## Ba4RhGa3 (Pmm2, #25)
r²SCAN results
nearest-neighbour Rh–Ga distance: 2.48 Å
closest Ga–Ga contact distance: 2.60 Å
nearest-neighbour Ba–Rh distance: 3.24 Å
nearest-neighbour Ba–Ga distance: 3.38 Å

## Ce5Cu19P12 (P31m, #157)
r²SCAN results
nearest-neighbour Cu–P distance: 2.24 Å
nearest-neighbour Ce–P distance: 2.91 Å

## K2HfOsO6 (Fm-3m, #225)
r²SCAN results
nearest-neighbour Os–O distance: 1.92 Å
nearest-neighbour Hf–O distance: 2.08 Å
nearest-neighbour K–O distance: 2.82 Å

## MnFe2Rh9 (P4/mmm, #123)
r²SCAN results
nearest-neighbour Fe–Rh distance: 2.66 Å
closest Rh–Rh contact distance: 2.66 Å
nearest-neighbour Mn–Rh distance: 2.67 Å

## CaYSe2 (R-3m, #166)
r2SCAN+rVV10 results
nearest-neighbour Y–Se distance: 2.89 Å
nearest-neighbour Ca–Se distance: 2.91 Å

## Ag2ZnAl (Imm2, #44)
r²SCAN results
nearest-neighbour Zn–Al distance: 2.70 Å
nearest-neighbour Ag–Zn distance: 2.72 Å
nearest-neighbour Ag–Al distance: 2.73 Å

## Ba2DyWO6 (C2/m, #12)
r2SCAN+U results
nearest-neighbour W–O distance: 1.92 Å
nearest-neighbour Dy–O distance: 2.23 Å
nearest-neighbour Ba–O distance: 2.84 Å

## Cs2BeSnSe4 (Fddd, #70)
r2SCAN+rVV10 results
nearest-neighbour Be–Se distance: 2.31 Å
nearest-neighbour Sn–Se distance: 2.51 Å
nearest-neighbour Cs–Se distance: 3.67 Å

## Hg3ZnCl8 (R-3m, #166)
r2SCAN+rVV10 results
nearest-neighbour Zn–Cl distance: 2.49 Å
nearest-neighbour Hg–Cl distance: 2.65 Å

## LaCu2Al5 (Immm)
r²SCAN results
nearest-neighbour Cu–Al distance: 2.37 Å
nearest-neighbour La–Cu distance: 3.20 Å

## BaRh6Ge4 (P-6m2)
r²SCAN results
nearest-neighbour Rh–Ge distance: 2.51 Å
nearest-neighbour Ba–Ge distance: 3.21 Å

## La2Rh3IrSb4 (P-4m2, #115)
r²SCAN results
nearest-neighbour Rh–Sb distance: 2.59 Å
nearest-neighbour Ir–Sb distance: 2.67 Å
nearest-neighbour La–Sb distance: 3.44 Å